{"formula": "Ru", "sg": "P6_3/mmc", "case": "C_i–S_Ru defect pair, supercell of 96 sites, d_pair = 1.77 Å, no host neighbors in common, CN(C–Ru) = 4", "xc": "r2SCAN", "V_rel(pair) − ΣV_rel(isolated defects) [Å3]": -3.2, "largest shift in position of any host atom [Å]": 0.18, "C Bader charge [e]": -0.66, "shortest C-Ru interatomic distance [Å]": 2.04, "S Bader charge [e]": -0.28, "shortest S-Ru interatomic distance [Å]": 2.21}